DFT-PBEsol run on Se-doped monoclinic Hf0.5Zr0.5O2 (P21/c) with Se on 6.25% of anion sites, stress-free, one quasi-random Hf16Zr16O60Se4 cell (remark: not checked against measurements) finished: calculated electronic band gap (counting any defect levels) = 1.57 eV
DFT-r2SCAN run on amorphous phase of In-Ga-Zn-O with 10:1:1 cation stoichiometry, O atom (bonded to 4 In; 2.99 Å from the defect) at an O vacancy (charge 0; the missing O was bonded to 4 In; nearest metals In at 1.8 Å, In at 2.0 Å, In at 2.4 Å, In at 2.7 Å and In at 3.9 Å) (remark: not checked against measurements; a learned potential made the glass; with the core hole its sign may differ) finished: initial-state O 1s core-level shift (CLS) from the mean O binding energy in the defect-free film = 0.11 eV, O 1s binding energy shift in the initial-state approximation, relative to the same atom without the defect = 0.06 eV
r²SCAN+rVV10 run on adsorbed 2-atom Mg cluster on hydroxylated monoclinic-phase HfO2(-111) carrying 2.3 terminal and 2.3 bridging OH per nm², lowest form found, unreacted with the surface (remark: this method missed its lab check; may include a change of the surface itself) finished: Eb = [n E_adatom/slab − E_cluster/slab − (n − 1) E_slab]/n = 0.35 eV, adatom detachment energy (one atom, final state an isolated adatom) = 0.69 eV, E_f/atom, referenced to the bulk metal = 0.62 eV, energy released per atom on forming the adsorbed cluster from free gas-phase atoms (positive if exothermic) = 1.20 eV
PBEsol ΔSCF on r²SCAN+rVV10 geometries run on clean C54-TiSi2(001), surface Ti atom (bonded to 8 Si, and to Cl of the adsorbate; 0.1 Å above the adsorbate-free surface's top heavy atom; one of 4 alike) beside reacted GeCl4 (split into Ge (on Si) and 4 × Cl (on Ti)), coverage 0.64 per nm² (remark: its lab check passed, but had no case like this; the thin slab distorts; the surface is metastable, as it has a lower form; other products may be lower) finished: Ti 2p3/2 relative binding energy (substrate line set to zero) = 0.81 eV